Simulation summary

- Si dangling bond (backed by two N and one O) with added O near the interface of Si4O5N2 on Si(001), 4.1 Å into the amorphous Si4O5N2 from interface 1: HSE06 (remark: one site in one model; shallow levels aren't counted; a lower structure may be missing; the passivant also bonds to other atoms; its rebonding leaves an atom further out short of a bond) stable charge with the Fermi level at the VBM of Si 1 e, stable charge with the Fermi level at the CBM of Si -1 e
- H_i close to the Si(001)–HfSiO4 boundary, 7.9 Å into the Si from interface 2, the lower (001) face of Si against HfSiO4, bonded to 2 Si at charge +1, bonded to 1 Si at charge -1: r2SCAN (remark: one site in one model; shallow levels aren't counted) stable charge with the Fermi level at the VBM of Si 1 e, stable charge with the Fermi level at the CBM of Si -1 e
- Al2O3/Si(001) interface with a nearby oxygen vacancy, 6.7 Å into the amorphous Al2O3 from interface 2, the lower (001) face of Si against Al2O3, at a site bonded to 3 Al: r2SCAN (remark: one site in one model; shallow levels aren't counted; a lower structure may be missing) stable charge with the Fermi level at the VBM of Si 2 e, stable charge with the Fermi level at the CBM of Si 1 e